Calculated properties

According to PBEsol, AuPd2In [#139] has an electrical resistivity at 300 K of 4 micro-ohm cm.
At the PBEsol level, TiAu2Zn [#123] shows an electrical resistivity at 300 K of 18 micro-ohm cm.
According to r2SCAN, BaPd2Ge [#166] has an electrical resistivity at 300 K of 19 micro-ohm cm.
According to PBEsol, Sc3Sb2S [#164] has an electrical resistivity at 300 K of 38 micro-ohm cm.
At the r2SCAN level, MgLaCuAu [#160] (on the lattice of MgLaPtAu) shows an electrical resistivity at 300 K of 26 micro-ohm cm.
According to r2SCAN, PdAu7 [#225] has an electrical resistivity at 300 K of 4 micro-ohm cm.
At the PBEsol level, CaMgAu2Al [#119] shows an electrical resistivity at 300 K of 13 micro-ohm cm.
At the PBEsol level, Ti2HfMo2 [#166] (on the lattice of Ti2TaMo2) shows an electrical resistivity at 300 K of 45 micro-ohm cm.
According to PBEsol, Zr2AgCu [P4mm] (on the lattice of Ti2AgCu) has an electrical resistivity at 300 K of 12 micro-ohm cm.
At the r2SCAN level, TiPd2Cu [#139] shows an electrical resistivity at 300 K of 12 micro-ohm cm.
According to PBEsol, NbTiPd2Cu2Al2 [P-4m2] has an electrical resistivity at 300 K of 47 micro-ohm cm.
According to PBEsol, ScZnNiIn [#216] has an electrical resistivity at 300 K of 25 micro-ohm cm.
According to r2SCAN, NbTiMo2 [Imm2] has an electrical resistivity at 300 K of 15 micro-ohm cm.
According to PBEsol, SrPdSb [P-6m2] has an electrical resistivity at 300 K of 23 micro-ohm cm.
At the r2SCAN level, TaRu5 [#189] shows an electrical resistivity at 300 K of 33 micro-ohm cm.
At the PBEsol level, Mo3AsP2 [#187] shows an electrical resistivity at 300 K of 12 micro-ohm cm.